Calculations on one impact of a neutral 5 eV O atom on clean (100) surface of TiN (incident along the normal, on a line that passes 1.08 Å from N at the top and 1.12 Å from Ti 0.2 Å below the top, slab at 0 K, depths below the host's highest atom, negative above it) with r2SCAN molecular dynamics (remark: one trajectory, not a mean) yield a projectile nearest-neighbour distance after 44.6 fs of 1.65 Å, a projectile nearest-neighbour distance after 54.7 fs of 1.73 Å, a projectile nearest-neighbour distance after 81 fs of 1.65 Å, a projectile nearest-neighbour distance after 175.3 fs of 1.77 Å, a projectile nearest-neighbour distance after 263.5 fs of 1.54 Å and a projectile nearest-neighbour distance after 306 fs of 1.61 Å. Calculations on one impact of a neutral 25 eV He atom on initially adsorbate-free p(2×2) asymmetric-dimer Si(100) slab with F added at an areal density of 13.5 nm⁻² (incident along the normal, on a line that passes 0.72 Å from F 1.0 Å above the top and 1.81 Å from Si 0.2 Å below the top, slab at 0 K, depths below the host's highest atom, negative above it) with r2SCAN molecular dynamics (remark: one trajectory, not a mean) yield a projectile nearest-neighbour distance after 77.1 fs of 3.19 Å. Calculations on one impact of a neutral 25 eV Ar atom on hydroxylated monoclinic HfO2(001), with 7.6 bridging OH per nm², after adding 7.6 HF per nm² (incident along the normal, aimed at a point 0.1 Å from the highest Hf atom, on a line that passes 0.70 Å from F at the top and 1.99 Å from H at the top, slab at 0 K, depths below the host's highest atom, negative above it) with r2SCAN molecular dynamics (remark: one trajectory, not a mean) yield a projectile nearest-neighbour distance after 1.2 fs of 3.23 Å, a projectile nearest-neighbour distance after 7.1 fs of 2.60 Å, a projectile nearest-neighbour distance after 13 fs of 2.01 Å, a projectile nearest-neighbour distance after 20.4 fs of 1.61 Å, a projectile nearest-neighbour distance after 29.8 fs of 2.04 Å and a projectile nearest-neighbour distance after 49.4 fs of 2.17 Å.